First-principles data

[HSE06 on r2SCAN geometries] low-density amorphous structure of InGaZnO₄ at 4.75 grams per cubic centimetre, O atom (bonded to 1 Ga and 2 Zn; 3.27 Å from the defect) at interstitial H (charge +1; as a hydroxyl; nearest metals Zn at 2.5 Å, In at 2.6 Å, Ga at 2.6 Å, Zn at 2.6 Å and Zn at 2.8 Å) (remark: such values missed their lab check; a learned potential made the glass; includes a lasting rearrangement of the glass): NQCC C_Q for ¹⁷O = 5.13 MHz